First-principles data

Calculations on the SiH4* → SiH3* + H* elementary reaction on Si-terminated IrSi ((011) facet, axes b < a < c) with an Si precoverage of 7.6 per nm² (cell cross-section 1.57 nm^2) with rev-vdW-DF2 (remark: not checked against measurements) yield a reaction energy (each species adsorbed separately) of -0.88 eV.